rhombohedral Sc2Zn15Al2 (R-3m) / r²SCAN / V_zz at the Sc nucleus 0.53 ×10²¹ V/m² / η of the EFG at Sc 0.00 / Sc quadrupolar coupling constant C_Q (absolute value) 2.81 MHz / highest ν_NQR(Sc) 0.603 MHz / V_zz at the Al nucleus -2.01 ×10²¹ V/m² / η of the EFG at Al 0.00
orthorhombic Tl2CrO4 (Pnma) / r²SCAN / V_zz at the Cr nucleus 1.10 ×10²¹ V/m² / η of the EFG at Cr 0.33 / Cr quadrupolar coupling constant C_Q (absolute value) 4.00 MHz / highest ν_NQR(Cr) 2.04 MHz
cubic In7IrTaO8 (F-43m) / r²SCAN / V_zz at the Ir nucleus 0.00 ×10²¹ V/m² / V_zz at the Ta nucleus 0.00 ×10²¹ V/m²
monoclinic Ca3Rh2Si4 (C2/m) / r²SCAN / V_zz at the Rh nucleus -6.17 ×10²¹ V/m² / η of the EFG at Rh 0.16